Computed values

When Fe on Ga's site next to interstitial H in wurtzite GaN in P63mc (charge 0, spin 2, about Cs symmetry, nucleus: Ga with 4 N at 1.94 to 1.96 Å, 2.93 Å from the atom with the most spin, mean of 2 alike) is calculated with DD-PBE0 on HSE06 geometries, the C_Q(⁶⁹Ga) is -3.23 MHz and the N↑ − N↓ in the atom's Voronoi cell is 0.009 electrons.

We ran r²SCAN on HSE06 geometries on F_O–V_Ga in β-Ga₂O₃ (charge 0, spin 1, on the Ga site with 4 O at a mean 1.84 Å and the O site with 3 Ga at a mean 1.91 Å, about C1 symmetry, nucleus: Ga with 4 O at 1.83 to 1.86 Å, 6.23 Å from the atom with the most spin) and found that its C_Q(⁶⁹Ga) is -20.4 MHz and its N↑ − N↓ in the atom's Voronoi cell is -0.004 electrons.

We ran DD-PBE0 on HSE06 geometries on a vacancy of Zn next to a vacancy of Zn in InGaZnO4 in P2/m (Ga and Zn ordered in rows, charge -1, spin 1/2, about C1 symmetry, nucleus: Ga with 5 O at 1.88 to 2.06 Å, 2.89 Å from the atom with the most spin) and found that its C_Q(⁶⁹Ga) is 25.3 MHz and its N↑ − N↓ in the atom's Voronoi cell is -0.001 electrons.